Formula, Space group, Theory, Result
Sr2NbMoO6, C2/m, r2SCAN+U and HSE06, ε_inf 5.81; ionic dielectric constant 16.6; refraction index 2.41; birefringence magnitude 0.068; sub-gap reflectivity R 0.171; αe 19.3 Å³ per formula unit
KNaSe, "Pnma, No. 62", HSE06, ε_inf 3.62; refraction index 1.90; birefringence magnitude 0.007; sub-gap reflectivity R 0.097; αe 9.15 Å³ per formula unit
Ag₃HfF₇, "Cm, No. 8", HSE06, ε_inf 2.69; refraction index 1.64; birefringence magnitude 0.028; sub-gap reflectivity R 0.059; αe 13.6 Å³ per formula unit
PdGeF₆, "R3̄, No. 148", HSE06, ε_inf 2.44; refraction index 1.56; birefringence magnitude 0.025; sub-gap reflectivity R 0.048; αe 7.73 Å³ per formula unit